Calculated properties

r2SCAN+rVV10 gives triclinic BiRuO5 (space group P1, #1) a shear modulus of 13 GPa and a Young's modulus of 35 GPa. r2SCAN+rVV10 predicts that NaDySe2 (space group R-3m) has a shear modulus of 30 GPa and a Young's modulus of 74 GPa.